the learned potential PET-MAD (on structures that it relaxed and DFT didn't) run on NiPdZn2 [P4/mmm], ion: Zn, by: vacancy finished: Em for Zn vacancy migration (ML potential) = 0.81 eV